BaTiS4 (space group C2/c), biaxially strained by +2% in the (100) plane
functional: r2SCAN
remark: doubtful
harmonic average of the effective mass of holes over crystal directions: 1.144 mₑ

BeZnPb2As4 (space group Ama2)
functional: r2SCAN
E − E(I-42m ordering): 14.84 meV/atom